Calculated properties

When oxygen on a monolayer of Al on Rh(111) at +0.7% strain is calculated with PET-MAD (a learned potential), the E$_{ads}$(O) at 1/4 ML is -5.12 eV, the adsorption energy E$_{ads}$ of the O added between 1/4 and 1/2 ML is -5.62 eV, the O adsorption energy (θ = 1/2 → 1 ML) is -6.08 eV and the perpendicular O vibrational frequency at 1/4 ML is 473 1/cm.
When oxygen on a monolayer of Ti on Pt on Pd(111) at +3% strain is calculated with RPA (VASP, free layers: 2, layers: 4), the E$_{ads}$(O) at 1/4 ML is -6.49 eV.
When chemisorbed oxygen on Tc(0001) with +3% lattice strain is calculated with the mean of r2SCAN and BEEF-vdW, the E$_{ads}$(O) at 1/4 ML is -3.82 eV and the energy of surface–subsurface layer interchange in the presence of chemisorbed O is 0.00 eV/atom.
When oxygen on Ni(111) is calculated with r2SCAN (VASP, four layers), the E$_{ads}$(O) at 1/4 ML is -2.59 eV and the work function shift at 1/4 ML coverage is 0.94 eV.
We ran BEEF-vdW (VASP, free layers: 2, k points: 12, layers: 6) on oxygen on a monolayer of Tc on Ir on Re(0001) at +6% strain and found that its E$_{ads}$(O) at 1/4 ML is -3.83 eV and its work function shift at 1/4 ML coverage is 0.21 eV.
When chemisorbed oxygen on Re(0001) with +6.5% lattice strain is calculated with HSE06 (VASP, free layers: 2, layers: 4), the E$_{ads}$(O) at 1/4 ML is -4.11 eV and the work function shift at 1/4 ML coverage is 0.13 eV.
We ran the mean of r2SCAN and BEEF-vdW on oxygen on a monolayer of Ni on Ni on Co(0001) at +1% strain and found that its E$_{ads}$(O) at 1/4 ML is -2.50 eV and its energy of surface–subsurface layer interchange in the presence of chemisorbed O is 0.00 eV/atom.
When oxygen on Cu(111) at +9% strain is calculated with HSE06 (our DFT code, free layers: 2, k points: 12, layers: 4), the E$_{ads}$(O) at 1/4 ML is -1.60 eV, the adsorption energy E$_{ads}$ of the O added between 1/4 and 1/2 ML is -0.51 eV and the work function shift at 1/4 ML coverage is 1.04 eV.
When O/Os/Ir/Os(0001) at +4% strain is calculated with r2SCAN (VASP, spin orbit: False), the E$_{ads}$(O) at 1/4 ML is -3.27 eV and the perpendicular O vibrational frequency at 1/4 ML is 468 1/cm.
When chemisorbed oxygen on Nb(110) with +2% lattice strain is calculated with HSE06 (VASP, free layers: 2, k points: 12, layers: 4), the E$_{ads}$(O) at 1/4 ML is -5.10 eV and the work function shift at 1/4 ML coverage is -0.24 eV.
We ran BEEF-vdW (VASP, free layers: 2, k points: 16, layers: 6) on oxygen on a monolayer of Rh on Au(111) at +1% strain and found that its E$_{ads}$(O) at 1/4 ML is -2.85 eV and its adsorption energy E$_{ads}$ of the O added between 1/4 and 1/2 ML is -2.20 eV.
When chemisorbed oxygen on two monolayers of Ir on Rh(111) at -3.7% strain is calculated with r2SCAN (VASP, free layers: 3, k points: 12, layers: 7), the E$_{ads}$(O) at 1/4 ML is -1.55 eV.
We ran the mean of r2SCAN and BEEF-vdW on oxygen on a monolayer of Rh on Os on Pt(111) and found that its E$_{ads}$(O) at 1/4 ML is -1.89 eV, its adsorption energy E$_{ads}$ of the O added between 1/4 and 1/2 ML is -1.40 eV, its O adsorption energy (θ = 1/2 → 1 ML) is -0.68 eV, its work function shift at 1/4 ML coverage is 0.81 eV, its perpendicular O vibrational frequency at 1/4 ML is 443 1/cm and its energy of surface–subsurface layer interchange in the presence of chemisorbed O is -0.10 eV/atom.
When oxygen on a monolayer of Rh on Ru on Os(0001) at +3% strain is calculated with r2SCAN (our DFT code, free layers: 2, k points: 12, layers: 4), the E$_{ads}$(O) at 1/4 ML is -2.24 eV and the work function shift at 1/4 ML coverage is 0.31 eV.
When chemisorbed O on 1 ML Ru/Ir(111) strained by +7.5% is calculated with BEEF-vdW (VASP, free layers: 2, k points: 12, layers: 4, spin orbit: False), the E$_{ads}$(O) at 1/4 ML is -3.21 eV and the perpendicular O vibrational frequency at 1/4 ML is 398 1/cm.
We ran r2SCAN (VASP, free layers: 2, k points: 12, layers: 4) on O/Ta(110) and found that its E$_{ads}$(O) at 1/4 ML is -5.25 eV, its adsorption energy E$_{ads}$ of the O added between 1/4 and 1/2 ML is -5.07 eV and its O adsorption energy (θ = 1/2 → 1 ML) is -4.23 eV.
When O/Os/Pt/Os(0001) at +4% strain is calculated with the mean of r2SCAN and BEEF-vdW, the E$_{ads}$(O) at 1/4 ML is -3.22 eV, the adsorption energy E$_{ads}$ of the O added between 1/4 and 1/2 ML is -2.70 eV, the O adsorption energy (θ = 1/2 → 1 ML) is -2.10 eV, the work function shift at 1/4 ML coverage is -0.23 eV, the perpendicular O vibrational frequency at 1/4 ML is 391 1/cm and the energy of surface–subsurface layer interchange in the presence of chemisorbed O is -0.16 eV/atom.
We ran HSE06 (our DFT code, free layers: 3, k points: 12, layers: 7, spin orbit: False) on chemisorbed O on 1 ML Ir/Pd(111) strained by +0.5% and found that its E$_{ads}$(O) at 1/4 ML is -2.57 eV and its work function shift at 1/4 ML coverage is 0.30 eV.
We ran r2SCAN (our DFT code, four layers) on chemisorbed oxygen on Co(0001) with +2% lattice strain and found that its E$_{ads}$(O) at 1/4 ML is -2.84 eV and its adsorption energy E$_{ads}$ of the O added between 1/4 and 1/2 ML is -2.08 eV.
We ran PET-MAD (a learned potential) on chemisorbed oxygen on V(110) with -3% lattice strain and found that its E$_{ads}$(O) at 1/4 ML is -6.42 eV, its adsorption energy E$_{ads}$ of the O added between 1/4 and 1/2 ML is -5.48 eV, its O adsorption energy (θ = 1/2 → 1 ML) is -4.36 eV and its perpendicular O vibrational frequency at 1/4 ML is 548 1/cm.
When chemisorbed O on 1 ML Al/Mo(110) strained by +2% is calculated with the mean of r2SCAN and BEEF-vdW, the E$_{ads}$(O) at 1/4 ML is -4.49 eV, the perpendicular O vibrational frequency at 1/4 ML is 441 1/cm and the energy of surface–subsurface layer interchange in the presence of chemisorbed O is 0.84 eV/atom.
We ran BEEF-vdW (Quantum ESPRESSO, free layers: 2, k points: 12, layers: 4) on oxygen adsorbed on a single atomic layer of vanadium on molybdenum (110) and found that its E$_{ads}$(O) at 1/4 ML is -5.16 eV.
When chemisorbed O on 1 ML Ru/Au(111) strained by -3% is calculated with the mean of r2SCAN and BEEF-vdW, the E$_{ads}$(O) at 1/4 ML is -3.70 eV, the work function shift at 1/4 ML coverage is -0.10 eV and the energy of surface–subsurface layer interchange in the presence of chemisorbed O is 1.1 eV/atom.
We ran the mean of r2SCAN and BEEF-vdW on oxygen on a monolayer of Pd on Pt(111) and found that its E$_{ads}$(O) at 1/4 ML is -1.26 eV, its adsorption energy E$_{ads}$ of the O added between 1/4 and 1/2 ML is -0.67 eV, its O adsorption energy (θ = 1/2 → 1 ML) is 0.6 eV, its work function shift at 1/4 ML coverage is 0.60 eV, its perpendicular O vibrational frequency at 1/4 ML is 455 1/cm and its energy of surface–subsurface layer interchange in the presence of chemisorbed O is 0.033 eV/atom.